Computed values

cubic MnRuAuAl [F-43m] by PET-OMat-S (machine-learned potential) => average volume per atom 14.8 Å³ per atom
tetragonal CaZn4O5 [I4/mmm] by MACE-MPA-0 (machine-learned potential) => average volume per atom 11.1 Å³ per atom
orthorhombic Sr2Bi2O7 [Imma], +0.5% biaxial strain in the (010) plane by DFT-PBEsol => strain-induced change in total energy 0.440 meV per atom, mean biaxial stress (tension positive) 0.927 GPa
trigonal MgCdSnS3 [P3m1] by LDA+SOC (remark: doubtful: it includes the strain energy of another functional's geometry) => formation enthalpy -0.86 eV atom⁻¹
Ca2NCl [R-3m] by DFT-PBEsol => lowest zone-center optical phonon frequency (negative if imaginary) 130.0 1/cm, mean phonon thermal conductivity κph at a temperature of 300 K 6.616 W/(m·K), basal-plane (⊥ c) lattice thermal conductivity at T = 300 K 8.115 W/(m·K), κph ∥ c at 300 K 3.618 W/(m·K), isotopically pure lattice thermal conductivity κ_pure at 300 K, averaged over x, y and z 6.862 W/(m·K)
rhombohedral Ge8S3SeTe4 [R-3m] by PET-OMat-S (machine-learned potential) => formation enthalpy -0.11 eV atom⁻¹
tetragonal Mg2NbAg3 [P4/mmm] by DFT-PBEsol => mean density of states in a window of roughly ±0.2 eV centred on EF 0.487 states/eV per atom, direction-averaged ωp 6.047 eV, in-plane Drude plasma frequency 6.743 eV, unscreened plasma frequency along c 4.333 eV, ρ0λ averaged over transport directions 10.46 10⁻¹⁶ Ω m², ρλ figure of merit for basal-plane transport 8.622 10⁻¹⁶ Ω m²
trigonal Sr2H2O2ClBr [P3m1] by DFT-r2SCAN => formation enthalpy -2.30 eV atom⁻¹
Ruddlesden–Popper Sr3Ti2O7, -1.6% biaxial strain in the (001) plane by DFT-r2SCAN => ε⊥ (normal to the (001) plane) 1.107 %
rhombohedral Mg2Pb3S5 [R-3m], +1% uniaxial strain along [1-100] by r2SCAN+rVV10 => average volume per atom 22.7 Å³ per atom
Ga3BN2P2 [P-4m2] by DFT-PBEsol => average volume per atom 13.3 Å³ per atom
hexagonal TiTaAlC [P63mc] by DFT (LDA) => formation enthalpy -0.71 eV atom⁻¹
monoclinic Rb3Cr3Se5S [Cm] by DFT (LDA) (remark: doubtful: it includes the strain energy of another functional's geometry) => formation enthalpy -0.82 eV atom⁻¹
cubic La2CdSi [Fm-3m] by DFT-r2SCAN => λep 0.559, electronic mean free path at T = 300 K 4.476 nm
monoclinic Sr2ThLi2S5 [C2/m] by SG4 => GH 28.85 GPa, isotropic Young's modulus in the Voigt–Reuss–Hill (VRH) scheme 72.77 GPa, Poisson's ratio (Voigt–Reuss–Hill average) 0.261, polycrystalline longitudinal sound velocity 4.552 km s⁻¹, transverse sound velocity vt of the polycrystalline aggregate 2.588 km s⁻¹
rhombohedral YGaCO [R-3m] by HSE12 => calculated bandgap 1.83 eV